Computed values

1. Ba₂CuZn (R3m, #160): MS1 cell volume per atom 38.2 A^3/atom
2. LaAsO4 (I41/amd): PET-OMAD-S+D3(BJ) (machine-learned potential) cell volume per atom 15.0 A^3/atom
3. Hf₂In₆LaZn₃ (C2/m, #12): HSE06 cell volume per atom 21.6 A^3/atom
4. Sb₂Sn₂TiZr (P4mm, #99): HSE06 cell volume per atom 22.6 A^3/atom